Calculated properties

[DFT (r2SCAN)] beta-MoB (111) [Cmcm]: surface energy = 2.6 J/m²